Computed values

crystal  space group  functional  result
monoclinic Nb2 Pt1 Ta2  Cm  HSE06 hybrid DFT  electronic density of states near the Fermi level (within about 0.4 eV) 0.636 states/eV per atom; modulus of rigidity (Hill average) 77.11 GPa; Young's modulus E in the Hill approximation 206.6 GPa; maximum phonon frequency at Γ (simulation cell) 228.6 cm⁻¹; ΔH_mix relative to Nb₄Pt (C2/m) and Ta₄Pt (C2/m) -1.613 meV atom⁻¹; ν (Hill average) 0.339
tetragonal Hf1 Nb1 Zn6  P4/mmm  TPSS  electronic density of states near the Fermi level (within about 0.2 eV) 0.481 states/eV per atom